Computed values

the CsCl-type NiAl(110) / 6.9 B atoms per nm² / CsCl-type NiAl(110) junction, listed from the bottom up, close-packed rows parallel | DFT-r2SCAN (remark: an idealized interface; a lower structure may exist) | ⟨q_Bader⟩ of interlayer B -0.66 e | nearest-neighbor B-Al distance (shortest) 2.28 Å | nearest-neighbor B-Ni distance (shortest) 1.96 Å